Au1 Ga1 Te2 (P4/mmm), P4/mmm chemical order, 50% hetero-pairs
functional: MS2
remark: doubtful: it includes the strain energy of another functional's geometry
ΔE vs. P4/nmm order: -2.172 meV atom⁻¹